DFT results

oP<sub>10</sub>-CrB<sub>4</sub>(100)/hexagonal YGa<sub>2</sub>(10-11) was studied in r2SCAN+rVV10, where its work per unit area to separate the interface into two free surfaces equals 4.06 J/m², its shortest nearest-neighbor distance across the interface equals 2.37 Å and its contact potential difference equals -0.33 eV.
tetragonal BaWO<sub>4</sub>(101)/TiO<sub>2</sub>(101) [P4<sub>2</sub>/mnm] was studied in r2SCAN+rVV10, where its work per unit area to separate the interface into two free surfaces equals 0.88 J/m², its shortest nearest-neighbor distance across the interface equals 1.94 Å and its dipole-induced potential shift at the interface equals -2.05 eV.
tetragonal KrF<sub>2</sub>(211)/tetragonal XeF<sub>2</sub>(110) was studied in r2SCAN+rVV10, where its work per unit area to separate the interface into two free surfaces equals 0.13 J/m², its shortest nearest-neighbor distance across the interface equals 2.92 Å and its dipole-induced potential shift at the interface equals -0.04 eV.
Within r2SCAN+rVV10, tetragonal Ti<sub>4</sub>O<sub>5</sub>(001)/delafossite PtCoO<sub>2</sub>(01-12) is found to have a work per unit area to separate the interface into two free surfaces of 2.95 J/m², a shortest nearest-neighbor distance across the interface of 1.95 Å and a contact potential difference of -2.87 eV.
Pm-3m Ti3AlC(100) on P6/mmm HfB2(10-11) was studied in r2SCAN+rVV10, where its work per unit area to separate the interface into two free surfaces equals 4.09 J/m², its shortest nearest-neighbor distance across the interface equals 1.58 Å and its contact potential difference equals 0.03 eV.
Within r2SCAN+rVV10, the rock salt-structured NaCl(001)–Ir(111) interface (remark: this method failed a lab check: a work of adhesion's change between two substrates) is found to have a reversible work per unit area to separate the interface into two free surfaces of 0.48 J/m², a work of adhesion W<sub>ad</sub> (at most 2γ_metal) of 0.48 J/m² and a Young–Dupré contact angle of 147 deg.
rutile-type RuO<sub>2</sub>(100)/orthorhombic La<sub>3</sub>TaO<sub>7</sub>(001) was studied in r2SCAN+rVV10 (remark: this method failed a lab check: work of separation), where its work per unit area to separate the interface into two free surfaces equals 1.38 J/m².
Pm-3m RuAl(100) on Pm-3m ScPt3(100) was studied in r2SCAN+rVV10, where its work per unit area to separate the interface into two free surfaces equals 4.35 J/m², its shortest nearest-neighbor distance across the interface equals 2.49 Å and its contact potential difference equals -0.24 eV.